Computed values

gas-phase reaction AlHCl2 → AlCl2 + H; ωB97M(2)//PBE0-D3(BJ) (remark: not checked against measurements); reaction enthalpy at 298 K 351.6 kJ/mol
(0001)-oriented α-Al2O3 with its surface hydroxylated to 15.3 bridging OH per nm², C atom (bonded to 3 F and C) of intact adsorbed CF3COOH, areal coverage of 0.73 per square nanometer; r²SCAN on r²SCAN+rVV10 geometries (remark: partly dissociated, with a bond stretched by over 18%); Bader charge of C (ground state) 1.87 e; Bader charge of C (with the core hole, counting its charge) 0.94 e; adsorbate's gain of Bader electrons with the core hole (which overstates the charge transfer) 0.09